crystal & symmetry & method & result \\
\hline
Zn$_4$Ag$_2$La & I4/mmm & r2SCAN & mean Bader basin volume V$_{Bader}$ of La 22.1 Å³; mean Bader basin volume V$_{Bader}$ of Ag 19.2 Å³; mean Bader basin volume V$_{Bader}$ of Zn 16.5 Å³ \\
Bi$_2$Sr$_4$O & I4mm & r2SCAN+rVV10 & mean Bader basin volume V$_{Bader}$ of Sr 20.8 Å³; mean Bader basin volume V$_{Bader}$ of Bi 58.9 Å³; mean Bader basin volume V$_{Bader}$ of O 17.7 Å³ \\
Zr$_3$Rb$_4$Te$_{16}$ & C2/c & r2SCAN+rVV10 & mean Bader basin volume V$_{Bader}$ of Rb 30.0 Å³; mean Bader basin volume V$_{Bader}$ of Zr 14.9 Å³; mean Bader basin volume V$_{Bader}$ of Te 41.3 Å³ \\
CsAsOF4 & P21/c & r2SCAN & mean Bader basin volume V$_{Bader}$ of Cs 35.4 Å³; mean Bader basin volume V$_{Bader}$ of As 5.4 Å³; mean Bader basin volume V$_{Bader}$ of O 14.8 Å³; mean Bader basin volume V$_{Bader}$ of F 15.5 Å³ \\
Ir$_5$WV$_2$ & Pbam & r2SCAN & mean Bader basin volume V$_{Bader}$ of V 8.7 Å³; mean Bader basin volume V$_{Bader}$ of W 13.5 Å³; mean Bader basin volume V$_{Bader}$ of Ir 16.3 Å³ \\
VZrSr$_2$O$_6$ & P$\bar{1}$ & r2SCAN+U & mean Bader basin volume V$_{Bader}$ of Sr 15.9 Å³; mean Bader basin volume V$_{Bader}$ of Zr 9.7 Å³; mean Bader basin volume V$_{Bader}$ of V 6.7 Å³; mean Bader basin volume V$_{Bader}$ of O 13.1 Å³ \\
Ga$_{11}$In$_3$ & Immm & r2SCAN & mean Bader basin volume V$_{Bader}$ of In 23.4 Å³; mean Bader basin volume V$_{Bader}$ of Ga 19.2 Å³ \\
PtCdBa$_3$O$_6$ & R$\bar{3}$c & r2SCAN & mean Bader basin volume V$_{Bader}$ of Ba 22.9 Å³; mean Bader basin volume V$_{Bader}$ of Cd 16.3 Å³; mean Bader basin volume V$_{Bader}$ of Pt 12.2 Å³; mean Bader basin volume V$_{Bader}$ of O 13.3 Å³ \\